Simulation summary

formula & space group & system & functional & WF [eV] \\
\hline
VMo & No. 227 & (1 1 0) surface, 4.3 Å thick & r2SCAN & 4.60 \\
V3Ru4Ni & I4/mmm & (100) surface, 4.2 Å film & BEEF-vdW & 4.90 \\